Simulation summary

[r²SCAN] tetragonal BaSm2Mn2Sb4 (No. 122): shear modulus = 28 GPa, Young's modulus = 70 GPa
[r2SCAN+U+rVV10] trigonal Ni3Ti5Cl24 (No. 162): shear modulus = 9 GPa, Young's modulus = 23 GPa